Calculated properties

Co₄Ca₂Ge₃P (P4mm) by r²SCAN → mass density 6.06 g/cm³, ΔE vs. competing phases 0 meV per atom, cohesive energy of the solid 4.32 eV atom⁻¹, DOS(EF) 0.40 per eV per atom
anti-CdI2-type dititanium monoxide by anisotropic Eliashberg theory in r2SCAN → r2SCAN superconducting critical temperature from the anisotropic Eliashberg equations with any spin–orbit coupling (SOC) correction applied 0.0 K
Sr2Sb2O7 (Imma) by r²SCAN (remark: without LO-TO splitting) → highest phonon wavenumber at q = 0 (without LO–TO splitting) 776 cm-1
Y4Ni2GaGe4 (C2/m) by r²SCAN → bulk modulus K 96 GPa
chalcopyrite copper thiogallate by r2SCAN0 → calculated minimum direct energy gap 3.23 eV, mass density 4.40 g/cm³, ΔE vs. competing phases -110 meV per atom; vs expt.: band gap 2.5 eV (chalcopyrite, 298 K), density 4.35 g/cm³ (chalcopyrite)
Cu₂TeSe₃ (Cc), (101) surface plane by r²SCAN (remark: may be polar) → E_surf 0.2 J/m2
Ho4C2As (Cmcm) by r²SCAN → V/N 20 Å³/atom
MgAgF₃ (R3̄c) by HSE06 → HSE06 maximum zone-center phonon frequency without the non-analytical term correction 492 cm-1, HSE06 IIR of the most intense line 403 km/mol per formula unit, total IR intensity per unit volume (HSE06) 19.73 km/mol per Å³, relative contribution of the most intense peak to the total infrared intensity at the HSE06 level 33 %, HSE06 frequency of the most intense IR mode 281 cm-1
Pb₂CuZr₆ (P6̄2m), (213̄0) surface plane by r²SCAN → E_surf 1.6 J/m2
Ga3AlP4 (P-43m) by r2SCAN+rVV10 → mass density 3.70 g/cm³, ΔE vs. competing phases 3 meV per atom, cohesive energy of the solid 3.94 eV atom⁻¹
GaZnAg₂ (Fm3̄m) by Meep, on r2SCAN → extinction ratio of the wire grid at 248 nm 11.0 dB, wire-grid polarizer transmittance at 248 nm 38 %
Sm₂Li₂Si₃ (Cmcm) by r²SCAN → bulk modulus K 73 GPa
ZnLuRbSe₃ (Cmcm) by r2SCANh → high-frequency dielectric constant ε∞ 4.80, lowest zone-center optical phonon frequency 37 cm-1, frequency of the highest optical mode at the Γ point (LO–TO splitting included) 249 cm-1
La2Be2O5 (C2/c) by HSE06 → V/N 11 Å³/atom
Ga₅CoSc₃ (Amm2), (051) surface plane by r²SCAN → E_surf 1.5 J/m2
chalcopyrite copper gallium ditelluride, temperature: 300 by Boltzmann equation in r2SCAN → mean κ_lat at room temperature obtained by solving the phonon Boltzmann equation with r2SCAN force constants 11.78 W m-1 K-1, lowest directional κL at room temperature (r2SCAN, phonon BTE) 11.73 W m-1 K-1, r2SCAN Boltzmann-transport lattice thermal conductivity anisotropy (highest/lowest direction) at room temperature 1.01, average frequency-normalised phonon broadening at room temperature at the r2SCAN level 1.0 %, off-diagonal fraction κOD/κL at room temperature (BTE, r2SCAN) 1.24 %; vs expt.: thermal conductivity 0.064 W/(cm K), or 6.4 W/(m K) (chalcopyrite)
Al₃GaO₆ (P1̄) by r²SCAN → mass density 4.27 g/cm³, ΔE vs. competing phases 12 meV per atom, cohesive energy of the solid 6.06 eV atom⁻¹
orthorhombic CaHfO3 (Pnma), (121) surface by r²SCAN → E_surf 1.5 J/m2
MgBi₄Te₇ (P3̄m1) by G0W0 from r2SCAN (with r2SCAN's spin-orbit coupling added) → calculated G0W0+SOC direct band gap 0.32 eV, calculated ΔEg (direct minus fundamental, SOC-corrected G0W0) 0.00 eV
FeSiB (C2/m) by r2SCAN, quasi-harmonic to first order → direction-averaged linear expansion coefficient αL(300 K) computed with the r2SCAN functional 6.5 ppm/°C, average linear thermal expansion coefficient from 300 to 1000 K calculated with r2SCAN 8.1 ppm/°C, average Grüneisen parameter at room temperature (r2SCAN) 1.33, constant-volume thermal pressure coefficient at room temperature from the r2SCAN functional 3.98 MPa/K
Cd₃Se₂S (Cc) by G0W0 with spin-orbit coupling → calculated band gap 1.8 eV
HfAsTe (Immm) by r²SCAN (remark: without scattering by electrons; metallic, and in good metals electrons carry most of the heat; the lattice part leaves out scattering by electrons, so may be too high) → κL along a at room temperature (BTE, r2SCAN) 13.28 W m-1 K-1, lattice contribution to the thermal conductivity along b at room temperature (Boltzmann transport, r2SCAN meta-GGA) 13.92 W m-1 K-1, lattice thermal conductivity κL in the c direction at room temperature from the phonon BTE with the r2SCAN functional 9.72 W m-1 K-1, isotropic average of the lattice thermal conductivity tensor at room temperature without isotopic disorder (phonon Boltzmann equation, r2SCAN meta-GGA) 12.93 W m-1 K-1, max. principal κL (300 K, BTE, r2SCAN) 13.92 W m-1 K-1
bcc elemental chromium by r²SCAN → net magnetization 0.0 μ_B/atom
Cd₂SrO₃ (Immm) by r²SCAN → ΔEf -1.8 eV atom⁻¹
Ca6N3IBr2 (P-3m1) by r²SCAN → mass density 3.72 g/cm³, ΔE vs. competing phases 4 meV per atom, cohesive energy of the solid 4.12 eV atom⁻¹
ZnMg₄Se₅ (R3m) by r²SCAN → κL along a at room temperature (BTE, r2SCAN) 15.54 W m-1 K-1, lattice contribution to the thermal conductivity along b at room temperature (Boltzmann transport, r2SCAN meta-GGA) 15.54 W m-1 K-1, lattice thermal conductivity κL in the c direction at room temperature from the phonon BTE with the r2SCAN functional 10.95 W m-1 K-1, phonon MFP at 50% of cumulative κL at room temperature from the Boltzmann transport equation with r2SCAN 73.0 nm, isotropic average of the lattice thermal conductivity tensor at room temperature without isotopic disorder (phonon Boltzmann equation, r2SCAN meta-GGA) 15.02 W m-1 K-1, four-phonon scattering rate of heat-carrying phonons normalized to their total rate at room temperature (Boltzmann equation, r2SCAN functional) 14.6 %
rutile-type ruthenia by r²SCAN → reflectance difference between polarizations at 633 nm 3 points
Ce₂Sb (I4/mmm) by r²SCAN → ΔEf -1.0 eV atom⁻¹
Fe₇C₃ (P6₃mc), (101̄0) surface plane by r²SCAN → E_surf 2.2 J/m2
Ba4Bi2O (I4mm) by perturbation theory (r2SCAN) → AMSET input high-frequency relative permittivity 8.8
A-site-ordered perovskite Mn₄Cu₃BiO₁₂ by r²SCAN → mass density 6.99 g/cm³, ΔE vs. competing phases 18 meV per atom, cohesive energy of the solid 4.61 eV atom⁻¹, DOS(EF) 0.20 per eV per atom
Zr5Si2As2 (Cmce) by r²SCAN → V/N 19 Å³/atom